Calculated properties

MnCo2Sn (space group Fm-3m), Zn substituting for Mn, 1 in 8 / SevenNet-l3i5 (machine-learned potential) / substitution energy: 0.62 eV
nickel(II) perrhenate (space group P-3m1, No. 164) / DFT-HSE06 / magnetic moment: 0.18 μB per atom
CoRuVSi3 (space group R3m, No. 160), neutral hydrogen interstitial (H_i), 24-atom simulation cell / DFT-HSE06 / density of states within about 0.4 eV of the Fermi level: 0.349 states/eV per atom
In8P4As3Sb (space group P3m1, No. 156), neutral indium interstitial (In_i), 48-atom simulation cell / DFT-PBEsol / calculated gap between filled and empty levels: 0.000 eV
PtCs4O4 (space group I4/m, No. 87) / DFT-r2SCAN / density of states within about 0.4 eV of the Fermi level: 0.737 states/eV per atom
Au2MgBa, (11-20) slab, ≈14-Å-thick layer with the outermost Au substituted by Ag, indices in the ordered crystal's lattice basis / DFT-HSE06 / calculated band gap: 0.00 eV
Zr2RuGe2 (space group P4/mbm), neutral Zr vacancy, 30-atom cell / r2SCAN+rVV10 / density of states within about 0.4 eV of the Fermi level: 0.482 states/eV per atom
Si4CGe3 (space group P-4m2, No. 115), neutral germanium vacancy (V_Ge) (site 1 of 2), 64-atom simulation cell / DFT (LDA) / density of states within about 0.4 eV of the Fermi level: 0.097 states/eV per atom
Ti2ZrN3 (space group P-62c, No. 190) / MACE-MPA-0 (machine-learned potential) / formation energy: -1.37 eV per atom
Ni7Rh3 (space group C2/m, No. 12), (110) slab, 13.8 Å thin film / DFT-r2SCAN / magnetic moment: 0.91 μB per atom
Ag2Y3La (space group P4/mmm, No. 123), (110) slab, 10.1 Å thin film / DFT-r2SCAN / surface energy: 0.94 J/m²
Au2AgPd7Sn2 (space group Cm) / DFT-HSE06 / formation energy: -0.39 eV per atom
Al2InNiRh2Hf3 (space group Cm, No. 8), neutral hafnium vacancy (V_Hf) (site 2 of 2), 27-atom simulation cell / DFT-PBEsol / density of states within about 0.4 eV of the Fermi level: 0.587 states/eV per atom
Ni4ZrHf2Si4 (space group C2/m, No. 12), neutral hafnium vacancy (V_Hf), 33-atom simulation cell / DFT-HSE06 / density of states within about 0.4 eV of the Fermi level: 0.334 states/eV per atom
Cd2Zn2STe3 (space group Cmm2, No. 35) / Stillinger-Weber (force field) / shear modulus (Hill average): 24.36 GPa / Young's modulus (Hill average): 63.97 GPa / highest zone-centre vibration of the computed cell: 399.0 cm⁻¹ / energy of mixing from Cd4STe3 and Zn4STe3 in the P-43m structure: 11.48 meV/atom / Poisson's ratio (Hill average): 0.313 / longitudinal speed of sound in a polycrystal: 4.005 km/s
ordered Ba0.5Sr0.5Te (space group R-3m, No. 166), (10-10) slab, 8.3 Å thin film / DFT-HSE06 / ionization energy: 4.34 eV
VHfS2Te2 (space group P2/m, No. 10), atomically thin sheet, 1L / DFT-r2SCAN / magnetic moment: 0.21 μB per atom
AgRhTe4 (space group P2/m, No. 10), neutral tellurium vacancy (V_Te) (3-fold site), 24-atom simulation cell / DFT-PBEsol / density of states within about 0.4 eV of the Fermi level: 0.457 states/eV per atom
WYO4 (space group Cmmm, No. 65), (010) slab, 10.3 Å thin film / DFT-HSE06 / work function: 3.71 eV
In4PdPt2 (space group R-3m, No. 166), (10-11) slab, 3.6 Å thin film / DFT-PBEsol / calculated band gap: 0.00 eV
WCs2SBr5 (space group I4mm, No. 107), arsenic substituting for sulfur (As_S), 1 in every 4 substituted / DFT-r2SCAN (remark: doubtful: the average over energy may be far from the value at the Fermi level itself, and can even change the other way) / density of states within about 0.4 eV of the Fermi level: 0.305 states/eV per atom
MoWS2Se2 (space group P-6m2, No. 187), chromium substituting for tungsten (Cr_W) (next to 6 S), 1 in every 6 substituted / rVV10 / substitution energy: 0.62 eV
Al3InPSb3 (space group Pm, No. 6) / DFT-HSE06 / lattice constant a: 7.450 Å / lattice constant b: 4.291 Å / lattice constant c: 7.492 Å / density: 4.352 g/cm³ / mean distance to the nearest neighbour: 2.554 Å / mean distance from P to its 4 nearest neighbours: 2.513 Å
Cu2AgMg (space group I-4m2, No. 119), (100) slab, 9.6 Å thin film / MGGAC / work function: 4.00 eV